First-principles data

## pristine Cu(111), reaction AlMe2(OiPr) → AlMe(OiPr)* + Me* (AlMe2(OiPr) = isopropoxodimethylaluminium) at a full inhibitor layer of butanethiol (bound by BuSH → C4H9S* + ½ H2; 6.1 per nm²), less one molecule per cell,, cell footprint 1.48 nm², gas pressure set to 10 Pa
transition-state theory on rev-vdW-DF2//r2SCAN+rVV10 results
remark: not checked against measurements; with estimated vibrations
log10(k/s⁻¹) from the adsorbed state at 250 °C: -0.7

## formation of Al(CH3)* and CH3CH(CH3)O* from Al(CH3CH(CH3)O)(CH3)* on the Al3Ti(110) surface terminated by aluminum
r2SCAN+rVV10//rev-vdW-DF2 results
remark: the same calculation in rev-vdW-DF2 missed its lab check; the saddle has no imaginary mode on a rigid slab
barrier height from the adsorbed reactant to the transition state: 0.60 eV

## rhombohedral ZrTi2Ni9 (space group R-3m, #166), r2SCAN-relaxed structure
HSE06 + Boltzmann transport with a constant mean free path results
remark: not checked against measurements
transverse orbital magnetoresistance Δρ/ρ at Bλ = 100 T nm (averaged over three axes): 0.97 %
transverse orbital magnetoresistance Δρ/ρ at Bλ = 1000 T nm (averaged over three axes): 39 %
orbital Δρ/ρ (B ∥ I, three-axis average, Bℓ = 100 T nm): 0.32 %
orbital Δρ/ρ (B ∥ I, three-axis average, Bℓ = 1000 T nm): 11 %

## bare Mo(110) versus hydroxylated monoclinic ZrO2(-111), with 4.5 bridging OH per nm², initial uptake of bis(tert-butylimido)bis(dimethylamido)molybdenum with no inhibitor, precursor at 10 Pa
transition-state theory on rev-vdW-DF2//r2SCAN+rVV10 (no better than guessing on published processes) results
remark: this method missed its lab check on sticking probabilities; first steps on ideal surfaces, not a film's selectivity; this approach missed its lab check on selectivity; uptake on Mo(110) may be too high
log10 of the uptake rate ratio of Mo(110) to ZrO2 at 150 °C: 0.2